Computed values

According to ωB97M-V//ωB97X-D3(BJ), the gas-phase dissociation WO2(NEtMe)2⁺ → WO2(NEtMe) + NEtMe⁺ (rearranged) (remark: not checked against measurements) has a dissociation energy at 0 K of 0.93 eV.
According to LAK ΔSCF on r2SCAN geometries, an O atom (neighbours Zn at 1.92 Å (which has 4 O), In at 2.18 Å (6 O), In at 2.23 Å (5 O), In at 2.38 Å (3 O); 3.76 Å from the defect) at an O vacancy (charge 0; the missing O was bonded to 2 In and 1 Zn; nearest metals In at 1.7 Å, Zn at 2.0 Å, In at 2.2 Å, In at 3.1 Å and Zn at 3.8 Å) in amorphous InZnO_x (In/Zn = 1/1) (remark: not checked against measurements; a learned potential made the glass) has a core-level O 1s binding-energy shift (relative to its element's mean in the defect-free film) of 0.06 eV.
According to rev-vdW-DF2, a bilayer of MoSSe (Se-Mo-S from the bottom) on MoSSe (S-Mo-Se from the bottom) in AbA BaB stacking (stacking sequence read from the bottom up, capital letters denote anions) (remark: not checked against measurements) has a valence band maximum relative to the vacuum above of -6.071 eV and a conduction band minimum relative to the vacuum above of -4.820 eV.
At the r2SCAN+SOC + Boltzmann transport with a constant mean free path level, BaPtSn3 (space group I4mm, #107) (structure optimized with r2SCAN) (remark: the same calculation in r2SCAN missed its lab check) shows an ordinary weak-field Hall coefficient at 295 K (negative if electron-like) (field along a) of 0.612 ×10⁻¹⁰ m³/C, an ordinary weak-field Hall coefficient at 295 K (negative if electron-like) (field along c) of 2.78 ×10⁻¹⁰ m³/C and an ordinary weak-field Hall coefficient at 295 K (negative if electron-like) (averaged over directions) of 1.33 ×10⁻¹⁰ m³/C.